{"compound": "elemental rhodium", "space_group": "Fm-3m", "system": "[100] tensile test at a constant confining pressure of 8 GPa, other stresses relaxed, stress and strain measured from the hydrostatically compressed state", "method": "r2SCAN", "remark": "run without spin, though a magnetic state lies lower at the highest stress; past the first instability in r2SCAN", "true stress σ at a tensile strain of 12.5% [GPa]": 33.8, "true stress σ at a tensile strain of 15% [GPa]": 36.4, "true stress σ at a tensile strain of 17.5% [GPa]": 37.9, "true stress σ at a tensile strain of 20% [GPa]": 39.0, "true stress σ at a tensile strain of 22.5% [GPa]": 40.2, "true stress σ at a tensile strain of 25% [GPa]": 41.3}
{"compound": "Si", "space_group": "Fd-3m", "system": "ordered alloy with C on 1 of 8 Si sites, neutral Si7C cell of symmetry P-43m, in tension along [111], other stresses relaxed", "method": "PBEsol", "true stress σ at a tensile strain of 1% [GPa]": 2.01, "true stress σ at a tensile strain of 2.5% [GPa]": 4.94, "true stress σ at a tensile strain of 5% [GPa]": 9.49, "true stress σ at a tensile strain of 7.5% [GPa]": 13.4, "true stress σ at a tensile strain of 10% [GPa]": 16.6, "true stress σ at a tensile strain of 12.5% [GPa]": 18.7}
{"compound": "carbon", "space_group": "Fd-3m", "system": "uniaxial strain ⊥ (100), zero transverse strain", "method": "r2SCAN", "true stress σ at a tensile strain of 18% [GPa]": 156.2, "true stress σ at a tensile strain of 21% [GPa]": 174.3, "true stress σ at a tensile strain of 24% [GPa]": 190.4, "true stress σ at a tensile strain of 27% [GPa]": 204.5, "true stress σ at a tensile strain of 30% [GPa]": 216.7}
{"compound": "aluminium arsenide", "space_group": "F-43m", "system": "stretched along [100], otherwise unconstrained", "method": "RPBE", "true stress σ at a tensile strain of 1% [GPa]": 0.74, "true stress σ at a tensile strain of 2.5% [GPa]": 1.90, "true stress σ at a tensile strain of 5% [GPa]": 3.94, "true stress σ at a tensile strain of 7.5% [GPa]": 6.05, "true stress σ at a tensile strain of 10% [GPa]": 8.24, "true stress σ at a tensile strain of 12.5% [GPa]": 10.4}